{"formula": "tungsten molybdenum nitride (WMoN)", "sg": "No. 12", "xc": "r²SCAN", "D(E) averaged from about 0.2 eV below to about 0.2 eV above EF [states/eV per atom]": 0.517, "direction-averaged ωp [eV]": 4.127, "ρ × λ (directional average) [10⁻¹⁶ Ω m²]": 12.63}
{"formula": "LaCu4Pd intermetallic", "sg": "No. 216", "case": "lattice fixed to that of LaPt4Pd", "xc": "HSE", "D(E) averaged from about 0.2 eV below to about 0.2 eV above EF [states/eV per atom]": 0.643}
{"formula": "barium copper indium sulfide (BaCu2InS4)", "sg": "No. 121", "xc": "GGA-PBEsol", "D(E) averaged from about 0.2 eV below to about 0.2 eV above EF [states/eV per atom]": 0.389, "Voigt–Reuss–Hill shear modulus [GPa]": 22.11, "Young's modulus (Voigt–Reuss–Hill average) [GPa]": 59.33, "elastic stiffness coefficient c11 [GPa]": 114.2, "elastic stiffness coefficient c12 [GPa]": 72.34, "elastic stiffness coefficient c13 [GPa]": 42.04}
{"formula": "Nb3Sn (niobium-tin)", "sg": "No. 223", "case": "lattice fixed to that of Mo3Sn", "xc": "r²SCAN", "D(E) averaged from about 0.2 eV below to about 0.2 eV above EF [states/eV per atom]": 1.256}
{"formula": "ruthenium zinc silicide (Ru6ZnSi)", "sg": "No. 123", "xc": "HISS", "D(E) averaged from about 0.2 eV below to about 0.2 eV above EF [states/eV per atom]": 0.655}
{"formula": "NiCu2 intermetallic", "sg": "No. 139", "case": "lattice fixed to that of PdCu2", "xc": "GGA-PBEsol", "D(E) averaged from about 0.2 eV below to about 0.2 eV above EF [states/eV per atom]": 0.600, "mean Fermi speed [10⁵ m/s]": 4.155, "direction-averaged ωp [eV]": 5.240, "unscreened plasma energy in the basal plane [eV]": 5.113, "intraband plasma energy for polarisation parallel to the c axis [eV]": 5.484, "ρ × λ (directional average) [10⁻¹⁶ Ω m²]": 9.512}
{"formula": "body-centered cubic sodium", "case": "biaxial ε∥ = -2.25%, (111) plane", "xc": "rVV10", "D(E) averaged from about 0.2 eV below to about 0.2 eV above EF [states/eV per atom]": 0.436, "mean Fermi speed [10⁵ m/s]": 10.96, "direction-averaged ωp [eV]": 6.262, "unscreened plasma energy in the basal plane [eV]": 6.265, "intraband plasma energy for polarisation parallel to the c axis [eV]": 6.257, "ρ × λ (directional average) [10⁻¹⁶ Ω m²]": 13.28, "lab value": "unstrained Na (Im-3m): plasma energy = 5.91 eV (from optical plasma edge, core polarisation neglected); unstrained Na (bcc, Im-3m): plasma energy = 5.71 eV (optical)"}
{"formula": "HfCuNiAl", "sg": "F-43m", "xc": "HSE", "D(E) averaged from about 0.2 eV below to about 0.2 eV above EF [states/eV per atom]": 0.277, "mean Fermi speed [10⁵ m/s]": 5.629}
{"formula": "NbS2 (niobium disulfide)", "sg": "No. 166", "xc": "DFT-LDA", "D(E) averaged from about 0.2 eV below to about 0.2 eV above EF [states/eV per atom]": 0.548, "mean Fermi speed [10⁵ m/s]": 4.718}
{"formula": "Sr2BaAl intermetallic", "sg": "No. 99", "xc": "DFT-LDA", "D(E) averaged from about 0.2 eV below to about 0.2 eV above EF [states/eV per atom]": 0.961, "mean Fermi speed [10⁵ m/s]": 2.657}
{"formula": "Lu3HfPd4 intermetallic", "sg": "No. 8", "case": "+1.6% uniaxial strain parallel to [001]", "xc": "HSE", "D(E) averaged from about 0.2 eV below to about 0.2 eV above EF [states/eV per atom]": 0.455, "E_strain [meV/atom]": 1.549, "uniaxial normal stress (compression negative) [GPa]": 1.532}
{"formula": "RhCu4Al5 intermetallic", "sg": "No. 123", "xc": "r²SCAN", "D(E) averaged from about 0.2 eV below to about 0.2 eV above EF [states/eV per atom]": 0.293}
{"formula": "In4NAs3", "sg": "No. 38", "case": "lattice fixed to that of In4NP3", "xc": "HLE17", "D(E) averaged from about 0.2 eV below to about 0.2 eV above EF [states/eV per atom]": 0.114}
{"formula": "LaAu2ZnAl2", "sg": "P-3m1", "case": "on the lattice of LaAu2ZnGa2", "xc": "HSE", "D(E) averaged from about 0.2 eV below to about 0.2 eV above EF [states/eV per atom]": 0.404}
{"formula": "FeCo3Ni2 intermetallic", "sg": "No. 10", "xc": "GGA-PBEsol", "D(E) averaged from about 0.2 eV below to about 0.2 eV above EF [states/eV per atom]": 1.058, "spin polarisation in the vicinity of the Fermi level [%]": -68.02, "Voigt–Reuss–Hill shear modulus [GPa]": 103.3, "Young's modulus (Voigt–Reuss–Hill average) [GPa]": 269.3, "largest local spin magnetic moment μ_spin [μ_B]": 2.480, "νH": 0.304}
{"formula": "tungsten ruthenium nitride (WRu5N3)", "sg": "No. 156", "xc": "optB88-vdW", "D(E) averaged from about 0.2 eV below to about 0.2 eV above EF [states/eV per atom]": 1.048}
{"formula": "Ir (iridium)", "sg": "No. 166", "xc": "rev-vdW-DF2", "D(E) averaged from about 0.2 eV below to about 0.2 eV above EF [states/eV per atom]": 1.079, "mean Fermi speed [10⁵ m/s]": 5.347}
{"formula": "CaIrSi3", "sg": "I4mm", "xc": "LDA (VWN)", "D(E) averaged from about 0.2 eV below to about 0.2 eV above EF [states/eV per atom]": 0.376}
{"formula": "platinum indium phosphide (Pt5InP)", "sg": "No. 123", "xc": "HSE", "D(E) averaged from about 0.2 eV below to about 0.2 eV above EF [states/eV per atom]": 0.131}
{"formula": "Ga5N2P2Sb", "sg": "No. 160", "xc": "HSE", "remark": "doubtful", "D(E) averaged from about 0.2 eV below to about 0.2 eV above EF [states/eV per atom]": 0.133}
{"formula": "Hf2WPd intermetallic", "sg": "No. 123", "case": "+4.5% uniaxial strain parallel to [110]", "xc": "LDA+SOC", "D(E) averaged from about 0.2 eV below to about 0.2 eV above EF [states/eV per atom]": 0.731, "mean Fermi speed [10⁵ m/s]": 3.625}
{"formula": "Ni2PdIn intermetallic", "sg": "No. 123", "case": "lattice fixed to that of Ni2AuIn", "xc": "OFR2", "D(E) averaged from about 0.2 eV below to about 0.2 eV above EF [states/eV per atom]": 0.908, "spin polarisation in the vicinity of the Fermi level [%]": -51.15, "largest local spin magnetic moment μ_spin [μ_B]": 0.305}
{"formula": "niobium palladium silicide (Nb2PdSi2)", "sg": "No. 71", "case": "uniaxial [100] strain of +1.5%, laterally clamped", "xc": "r2SCAN+rVV10", "D(E) averaged from about 0.2 eV below to about 0.2 eV above EF [states/eV per atom]": 0.302, "E_strain [meV/atom]": 3.456, "uniaxial normal stress (compression negative) [GPa]": 4.842}
{"formula": "TiMo2", "sg": "Cmmm", "xc": "mBEEF", "D(E) averaged from about 0.2 eV below to about 0.2 eV above EF [states/eV per atom]": 1.084}